Formula	Symmetry	System	Functional	Remark	Result
Ni2Al3	P-3m1	N_i, another low-energy site, N next to 4 Al, host Ni displaced off lattice sites, 1.32 Å from the nearest ideal Ni site	r2SCAN	-	smallest ħω of the three localized N modes in a rigid host lattice 32 meV; N vibrational energy ħω (middle of three modes, frozen host lattice) 73 meV; highest vibrational mode energy ħω of N (host atoms fixed) 82 meV
Ti2AlC	P6_3/mmc	N interstitial migration, highest-energy transition state of (001) in-plane migration, N with 1 Al and 2 Ti neighbors	r2SCAN	-	lower vibrational energy ħω of N perpendicular to the migration path (host atoms fixed) 52 meV; vibrational quantum of N for the higher of two modes orthogonal to the reaction coordinate (rigid host) 92 meV
Ni3Al	Pm-3m	N_i, energetically preferred site, N with 6 neighboring Ni	r2SCAN	run without spin, though r2SCAN would give the crystal moments	smallest ħω of the three localized N modes in a rigid host lattice 80 meV; N vibrational energy ħω (middle of three modes, frozen host lattice) 80 meV; highest vibrational mode energy ħω of N (host atoms fixed) 80 meV
VSi2	P6_222	N_i, ground-state configuration, N adjacent to 2 Si and 3 V	r2SCAN	-	smallest ħω of the three localized N modes in a rigid host lattice 48 meV; N vibrational energy ħω (middle of three modes, frozen host lattice) 90 meV; highest vibrational mode energy ħω of N (host atoms fixed) 102 meV